Simulation summary

With transition-state theory on ωB97M-V//r²SCAN+rVV10, we obtain for the reaction aniline → NHPh* + H* (by N-H scission, opening one of the surface's Si-Ge bonds) on dimerized (100) face of Si0.5Ge0.5 (2×1 reconstruction, every dimer atom singly H-terminated) (1.22 nm² cell, gas at 10 Pa) (remark: r2SCAN+rVV10 missed its lab check on sticking probabilities; one random arrangement of the alloy) an Arrhenius Ea of the reaction from the adsorbed state at 250 °C of 0.92 eV, a log10 of the surface reaction rate constant relative to the adsorbed state, k in s⁻¹, T = 250 °C of 2.3, a common logarithm of the rate coefficient for the reverse process (per second) at 250 °C of 1.3 and a log10 of the forward rate per site in s⁻¹ at 250 °C, ignoring the reverse reaction of -5.8.
With transition-state theory on rev-vdW-DF2//r²SCAN+rVV10, we obtain for the reaction [C6H5N]H* + MoO2Cl2 → [C6H5N]MoO2Cl* + HCl at a full inhibitor layer of aniline (bound by aniline → C6H6N* + H*; 1.4 per nm²) on dehydrated amorphous SiO2 with 1.4 free OH groups per nm² and strained, exposed Si atoms (1.45 nm² cell, gas at 10 Pa) (remark: not checked against measurements; one patch of a glass that a learned potential made; the slab has a lower form; with estimated vibrations) an Arrhenius Ea of the reaction from the adsorbed state at 400 °C of 1.14 eV, a log10 of the surface reaction rate constant relative to the adsorbed state, k in s⁻¹, T = 400 °C of 4.7, a common logarithm of the rate coefficient for the reverse process (per second) at 400 °C of 9.3 and a log10 of the reactive uptake coefficient at 400 °C of -9.9.
With transition-state theory on r²SCAN+rVV10, we obtain for the reaction [C4H9O3P]H* + Hf(MeCp)2Me(OMe) → [C4H9O3P]Hf(MeCp)2(OMe)* + CH4 (Hf(MeCp)2Me(OMe) = methoxo(methyl)bis(methylcyclopentadienyl)hafnium) at a full inhibitor layer of butylphosphonic acid (bound by BuPO3H2 → PC4H10O3* + ½ H2; 5.4 per nm²), less one molecule per cell, on clean copper (111) surface (1.48 nm² cell, gas at 10 Pa) (remark: not checked against measurements; the reference layer relaxed to a lower form; with estimated vibrations) an Arrhenius Ea of the reaction from the adsorbed state at 250 °C of 2.08 eV, a lg(A/s⁻¹) for the forward reaction of the adsorbed reactant, T = 250 °C of 11.6, a log10 of the surface reaction rate constant relative to the adsorbed state, k in s⁻¹, T = 250 °C of -8.5, a common logarithm of the rate coefficient for the reverse process (per second) at 250 °C of 5.7 and a log10 of the reactive uptake coefficient at 250 °C of -22.5.
Calculations on the reaction Ru(EtCp)2 → C14H17Ru* + H* (by C-H scission; Ru(EtCp)2 = bis(ethylcyclopentadienyl)ruthenium) at a full inhibitor layer of diethyl sulfide (bound by Et2S → C2H5S* + C2H5*; 2.5 per nm²) on clean ruthenium (0001) surface (1.57 nm² cell, gas at 10 Pa) with transition-state theory on rev-vdW-DF2//r²SCAN+rVV10 (remark: not checked against measurements; an unconfirmed saddle; the inhibitors move aside, over an unknown barrier; with estimated vibrations) yield an Arrhenius Ea of the reaction from the adsorbed state at 250 °C of 1.24 eV, a log10 of the surface reaction rate constant relative to the adsorbed state, k in s⁻¹, T = 250 °C of 0.9, a common logarithm of the rate coefficient for the reverse process (per second) at 250 °C of 10.2 and a log10 of the reactive uptake coefficient at 250 °C of -11.6.
Calculations on the reaction OH* + BuPO3H2 → O2P(OH)Bu* + H2O (BuPO3H2 = butylphosphonic acid) on amorphous WO3 with 4.1 × 10¹⁴ OH/cm² (model of W native oxide) (1.46 nm² cell, gas at 10 Pa) with transition-state theory on HSE06-D3(BJ)//r²SCAN+rVV10 (remark: r2SCAN+rVV10 missed its lab check on sticking probabilities; an upper limit; from a constrained structure, not a true saddle; one patch of a glass that a learned potential made; with estimated vibrations) yield an Arrhenius Ea of the reaction from the adsorbed state at 250 °C of 1.01 eV, a log10 of the surface reaction rate constant relative to the adsorbed state, k in s⁻¹, T = 250 °C of 2.2 and a log10 of the reactive uptake coefficient at 250 °C of -2.1.
Calculations on the reaction C4H12NOSi* + H2 → C4H13NOSi + H* at a full inhibitor layer of bis(dimethylamino)dimethylsilane (bound by SiMe2(NMe2)2 + H* → SiC4H12N* + C2H7N; 1.7 per nm²) on amorphous HfO2 with 6.7 OH per nm² (1.19 nm² cell, gas at 10 Pa) with transition-state theory on ωB97M-V//r²SCAN+rVV10 (remark: r2SCAN+rVV10 missed its lab check on layers' densities and losses; one patch of a glass that a learned potential made) yield an Arrhenius Ea of the reaction from the adsorbed state at 250 °C of 1.50 eV, a log10 of the surface reaction rate constant relative to the adsorbed state, k in s⁻¹, T = 250 °C of -5.7, a common logarithm of the rate coefficient for the reverse process (per second) at 250 °C of 7.2, an Ea,des of the gaseous product at 250 °C (Arrhenius) of 1.48 eV, a log10 k_des (k_des in s⁻¹) for the gaseous product at 250 °C of 5.0 and a log10 of the reactive uptake coefficient at 250 °C of -20.0.
With transition-state theory on ωB97M-V//r²SCAN+rVV10, we obtain for the reaction N-H* + Ru(tmm)(CO)3 → N-Ru(CO)3(tmm·H)* (Ru(tmm)(CO)3 = tricarbonyl(trimethylenemethane)ruthenium) at a full inhibitor layer of benzotriazole (bound by benzotriazole + NH2* → C6H4N3* + NH3; 3.4 per nm²) on amorphous Si3N4 surface with 4.3 NH2 nm⁻² and 4.3 NH nm⁻² (1.16 nm² cell, gas at 10 Pa) (remark: not checked against measurements; a higher saddle may lie on the way; from a constrained structure, not a true saddle; its edge-sharing tetrahedra may be unusually reactive; one patch of a glass that a learned potential made; the slab has a lower form; the true top may be higher; with estimated vibrations) an Arrhenius Ea of the reaction from the adsorbed state at 250 °C of 3.01 eV, a log10 of the surface reaction rate constant relative to the adsorbed state, k in s⁻¹, T = 250 °C of -15.9, a common logarithm of the rate coefficient for the reverse process (per second) at 250 °C of 4.7 and a log10 of the forward rate per site in s⁻¹ at 250 °C, ignoring the reverse reaction of -23.7.
With transition-state theory on ωB97M-V//r²SCAN+rVV10, we obtain for the reaction OH* + imidazole → N2C3H3* + H2O on a-Al2O3 slab with 7.2 surface OH per nm² (1.11 nm² cell, gas at 10 Pa) (remark: r2SCAN+rVV10 missed its lab check on sticking probabilities; one patch of a glass that a learned potential made; other bonds change too; the slab has a lower form) an Arrhenius Ea of the reaction from the adsorbed state at 250 °C of 1.45 eV, a log10 of the surface reaction rate constant relative to the adsorbed state, k in s⁻¹, T = 250 °C of -2.2, a common logarithm of the rate coefficient for the reverse process (per second) at 250 °C of 11.8 and a log10 of the reactive uptake coefficient at 250 °C of -9.3.
With transition-state theory on r²SCAN+rVV10, we obtain for the reaction MoCl5 → MoCl4* + Cl* at a full inhibitor layer of C6H6 (bound by C6H6 → C6H5* + ½ H2; 2.7 per nm²) on bare W(110) (1.48 nm² cell, gas at 10 Pa) (remark: not checked against measurements; each molecule is taken to wait as the bound ion; from a constrained structure, not a true saddle; the adsorbed precursor is ionized, so this holds only at about one per cell; the inhibitors move aside, over an unknown barrier; the rate leaves out the wait in a deeper state, so may be far too fast; the top may be a constrained point on the way into the layer; with estimated vibrations) an Arrhenius Ea of the reaction from the adsorbed state at 400 °C of 1.02 eV, a lg(A/s⁻¹) for the forward reaction of the adsorbed reactant, T = 400 °C of 12.7, a log10 of the surface reaction rate constant relative to the adsorbed state, k in s⁻¹, T = 400 °C of 5.1 and a log10 of the forward rate per site in s⁻¹ at 400 °C, ignoring the reverse reaction of 4.0.
With transition-state theory on r²SCAN+rVV10, we obtain for the reaction O-H* + HfCp(NMe2)3 → O-Hf(C5H5)(NMe2)2* + HNMe2 (HfCp(NMe2)3 = (cyclopentadienyl)tris(dimethylamido)hafnium) on hydroxylated monoclinic ZrO2(-111), with 4.5 bridging OH per nm² (1.33 nm² cell, gas at 10 Pa) (remark: this method missed its lab check on sticking probabilities; a lower, reacted state exists; includes a rearrangement of the surface) an Arrhenius Ea of the reaction from the adsorbed state at 250 °C of 0.03 eV, a lg(A/s⁻¹) for the forward reaction of the adsorbed reactant, T = 250 °C of 13.1 and a log10 of the surface reaction rate constant relative to the adsorbed state, k in s⁻¹, T = 250 °C of 12.8.
Calculations on the reaction [C4H10O3P]* + Ru(tmm)(CO)3 → [C4H10O3P]Ru(tmm)(CO)2* + CO (Ru(tmm)(CO)3 = tricarbonyl(trimethylenemethane)ruthenium) at a full inhibitor layer of butylphosphonic acid (bound by BuPO3H2 + H* → PC4H10O3* + H2; 5.1 per nm²), less one molecule per cell, on H-terminated Si(100)-(2×1), one H per surface dimer atom (1.18 nm² cell, gas at 10 Pa) with transition-state theory on optB88-vdW//r²SCAN+rVV10 (remark: not checked against measurements; from a constrained structure, not a true saddle; with estimated vibrations) yield an Arrhenius Ea of the reaction from the adsorbed state at 250 °C of 2.20 eV, a log10 of the surface reaction rate constant relative to the adsorbed state, k in s⁻¹, T = 250 °C of -6.8, a common logarithm of the rate coefficient for the reverse process (per second) at 250 °C of 10.6 and a log10 of the reactive uptake coefficient at 250 °C of -17.8.
Calculations on the reaction N-H* + HfCl4 → N-HfCl3* + HCl on NH/TiN(111) (1 ML, adsorbed at the next-layer N sites) (0.93 nm² cell, gas at 10 Pa) with transition-state theory on r²SCAN+rVV10 (remark: this method missed its lab check on sticking probabilities) yield an Arrhenius Ea of the reaction from the adsorbed state at 250 °C of 0.30 eV, a lg(A/s⁻¹) for the forward reaction of the adsorbed reactant, T = 250 °C of 12.9, a log10 of the surface reaction rate constant relative to the adsorbed state, k in s⁻¹, T = 250 °C of 10.0, a common logarithm of the rate coefficient for the reverse process (per second) at 250 °C of 6.9 and a log10 of the reactive uptake coefficient at 250 °C of 0.0.
With transition-state theory on optB88-vdW//r²SCAN+rVV10, we obtain for the reaction O-H* + HfCl4 → O-HfCl3* + HCl at a full inhibitor layer of butylphosphonic acid (bound by BuPO3H2 + OH* → PC4H10O3* + H2O; 3.4 per nm²), less one molecule per cell, on amorphous MoO3 with 4.1 OH per nm² (a model of molybdenum's native oxide) (1.46 nm² cell, gas at 10 Pa) (remark: not checked against measurements; from a constrained structure, not a true saddle; one patch of a glass that a learned potential made; the reference layer relaxed to a lower form; with estimated vibrations) an Arrhenius Ea of the reaction from the adsorbed state at 250 °C of 0.48 eV, a log10 of the surface reaction rate constant relative to the adsorbed state, k in s⁻¹, T = 250 °C of 8.5 and a log10 of the reactive uptake coefficient at 250 °C of 0.0.
With transition-state theory on optB88-vdW//r²SCAN+rVV10, we obtain for the reaction O-H* + Hf(MeCp)2Me(OMe) → O-Hf(MeCp)2Me* + MeOH (Hf(MeCp)2Me(OMe) = methoxo(methyl)bis(methylcyclopentadienyl)hafnium) on Cu2O(100) with 5.6×10¹⁴ cm⁻² bridging OH (copper native oxide model) (1.43 nm² cell, gas at 10 Pa) (remark: r2SCAN+rVV10 missed its lab check on sticking probabilities) an Arrhenius Ea of the reaction from the adsorbed state at 250 °C of 0.61 eV, a log10 of the surface reaction rate constant relative to the adsorbed state, k in s⁻¹, T = 250 °C of 5.4, a common logarithm of the rate coefficient for the reverse process (per second) at 250 °C of 10.6 and a log10 of the reactive uptake coefficient at 250 °C of -3.2.
Calculations on the reaction Mo(NtBu)2(NMe2)2 → Mo(NtBu)(NMe2)2* + NtBu* (Mo(NtBu)2(NMe2)2 = bis(tert-butylimido)bis(dimethylamido)molybdenum) on clean molybdenum (110) surface (1.54 nm² cell, gas at 10 Pa) with transition-state theory on r²SCAN+rVV10 (remark: this method missed its lab check on sticking probabilities) yield an Arrhenius Ea of the reaction from the adsorbed state at 250 °C of 0.48 eV, a lg(A/s⁻¹) for the forward reaction of the adsorbed reactant, T = 250 °C of 13.8, a log10 of the surface reaction rate constant relative to the adsorbed state, k in s⁻¹, T = 250 °C of 9.2, a common logarithm of the rate coefficient for the reverse process (per second) at 250 °C of 0.2 and a log10 of the reactive uptake coefficient at 250 °C of 0.0.
With transition-state theory on optB88-vdW//r²SCAN+rVV10, we obtain for the reaction O-H* + Hf(OtBu)4 → O-Hf(OtBu)3* + tBuOH (Hf(OtBu)4 = tetrakis(tert-butoxo)hafnium) on a-Ta2O5 slab with 4.7 surface OH per nm² (1.27 nm² cell, gas at 10 Pa) (remark: r2SCAN+rVV10 missed its lab check on sticking probabilities; a higher saddle may lie on the way; a lower path may exist; crowded by its periodic images; one patch of a glass that a learned potential made; the slab has a lower form) an Arrhenius Ea of the reaction from the adsorbed state at 250 °C of 0.11 eV, a log10 of the surface reaction rate constant relative to the adsorbed state, k in s⁻¹, T = 250 °C of 10.8, a common logarithm of the rate coefficient for the reverse process (per second) at 250 °C of 12.7 and a log10 of the reactive uptake coefficient at 250 °C of 0.0.